Simulation summary

* SbGaAs2 (space group R3m, No. 160): GGA-PBEsol (remark: doubtful: the cell is unstable against strain in DFT) elastic stiffness constant C11 83.81 GPa, elastic stiffness constant C12 31.63 GPa, elastic stiffness constant C13 15.11 GPa, elastic stiffness constant C33 45.23 GPa, elastic stiffness constant C44 -14.98 GPa
* K2TaSbO6 (space group P4/mmm, No. 123), +1% strain applied along the [110] axis: GGA-PBEsol (remark: doubtful) reciprocal of the direction-averaged inverse hole effective mass 1.203 m_0